Ba2OTe(001) deposited on rhombohedral GeTe(11-20) | r2SCAN+rVV10 with HSE06 band edges | band offset VBM(film) − VBM(substrate): -0.75 eV | band offset CBM(film) − CBM(substrate): 0.96 eV